First-principles data

NaCuF$_{3}$(100) (Pnma), 11.1 Å film / GGA-PBEsol (remark: doubtful: two programs disagree under PBEsol) / magnetic moment 0.10 μB/atom
CoCuSn$_{4}$(101) (P4/mmm), 3.6 Å film / PBEsol+SOC / magnetic moment 0.17 μB/atom
Ni5Si (Pmmn), (001) surface, 9.8 Å film / HSE03 (remark: doubtful: the cells may be in different spin or electronic states, so their differences needn't come from the stated change) / magnetic moment 0.59 μB/atom
Ca3RuFe2O9 (P-3m1) / HSEsol / magnetic moment 0.80 μB/atom
Ru$_{2}$Co(11$\bar{2}$0) (P$\bar{6}$m2), 4.0 Å film / GGA-PBEsol / magnetic moment 0.59 μB/atom
Ce$_{2}$Ni$_{2}$Sn(001) (Immm), 3.9 Å film / GGA-PBEsol / magnetic moment 0.42 μB/atom
Co$_{2}$AlSi(110) (P4/mmm), 3.8 Å film / DFT-LDA (remark: doubtful) / magnetic moment 0.25 μB/atom
TiCr$_{2}$S$_{6}$ (C2/m) / OFR2 / magnetic moment 0.49 μB/atom